[r²SCAN+rVV10] Cs2PaPuS4 (P2/m): plasma frequency = 1.05 eV, rms Fermi velocity = 1.62 ×10⁵ m/s, resistivity times mean free path = 76.6 ×10⁻¹⁶ Ω m², lowest plasma frequency = 0.68 eV, highest plasma frequency = 1.43 eV, resistivity times mean free path along best axis = 38.1 ×10⁻¹⁶ Ω m²
[r²SCAN] Mg2CrTiN4 (P2/m): plasma frequency = 1.64 eV, rms Fermi velocity = 2.68 ×10⁵ m/s, resistivity times mean free path = 51.6 ×10⁻¹⁶ Ω m², lowest plasma frequency = 0.74 eV, highest plasma frequency = 2.12 eV, resistivity times mean free path along best axis = 31.2 ×10⁻¹⁶ Ω m²
[r²SCAN] Sc2Pt2GaGe3 (Cm): plasma frequency = 3.31 eV, rms Fermi velocity = 5.74 ×10⁵ m/s, resistivity times mean free path = 27.4 ×10⁻¹⁶ Ω m², lowest plasma frequency = 2.43 eV, highest plasma frequency = 4.08 eV, resistivity times mean free path along best axis = 18.2 ×10⁻¹⁶ Ω m²
[r²SCAN] SrAgGe (P-6m2): plasma frequency = 4.41 eV, rms Fermi velocity = 7.08 ×10⁵ m/s, resistivity times mean free path = 19.3 ×10⁻¹⁶ Ω m², lowest plasma frequency = 3.66 eV, highest plasma frequency = 5.61 eV, resistivity times mean free path along best axis = 12.1 ×10⁻¹⁶ Ω m²